DFT results

Calculations on an O atom (neighbours Ga at 1.82 Å (which has 4 O), Zn at 1.96 Å (4 O), In at 2.05 Å (5 O)) in amorphous InGaZnO4 of low density (5.53 g/cm³) (defect-free, quenched sample 2) with HSE06 ΔSCF on r²SCAN geometries (remark: not checked against measurements; a learned potential made the glass) yield an O 1s core-level shift (CLS) from the mean O binding energy in the pristine film of 0.22 eV.